We ran r²SCAN on orthorhombic intermetallic CoPt₂Cu₄(100) surface (Immm, #71) (6.7 Å film) and found that its work function φ is 4.5 eV.